At the DFT (r2SCAN) level, SrPtZn$_3$Ge in P-6m2, hexagonal shows a heat of formation of -0.4 eV/atom.
According to DFT (r2SCAN), SrHf(BO$_3$)$_2$ in R-3, rhombohedral has a lattice thermal conductivity along the a axis at 300 K from the Boltzmann transport equation with r2SCAN of 5.73 W/mK, a lattice contribution to the thermal conductivity along b at 300 K (Boltzmann transport, r2SCAN meta-GGA) of 5.73 W/mK, a phonon thermal conductivity along the c axis at 300 K from r2SCAN Boltzmann transport calculations of 3.55 W/mK, a r2SCAN BTE mean free path Λ$_{50}$ at 50% thermal conductivity accumulation at 300 K of 23.0 nm, an isotope-pure κ$_{ph}$ at T = 300 K, averaged over directions (BTE, r2SCAN) of 5.06 W/mK and a four-phonon contribution to the total scattering rate of heat-carrying phonons at 300 K (BTE, r2SCAN) of 8.1 %.
At the DFT (r2SCAN) level, PaZr in P4/mmm, tetragonal shows a cell volume per atom of 24 A^3/atom.
According to DFT (r2SCAN), Li$_5$Sn in P6/mmm, hexagonal has a magnetization M of 0.0 μ_B/atom.